| formula | case | method | remark | C 1s core-level binding energy (CLBE, from the surface's pre-adsorption vacuum level, aligned to one measured peak) [eV] |
|---|---|---|---|---|
| Al2O3 (amorphous, 7.2 surface F per nm²) | C atom (bonded to H, 2 C and Mg; C-C 1.42 Å, C-Mg 2.36 Å; one of 5 alike) of intact adsorbed MgCp2, θ = 0.90 nm⁻² | HSE06 ΔSCF on r2SCAN+rVV10 geometries | its lab check passed, but had no case like this; one small patch, and a learned potential made the glass; the surface is metastable, as it has a lower form; partly dissociated, with a bond stretched by over 18%; a bond of the surface opens | 290.29 |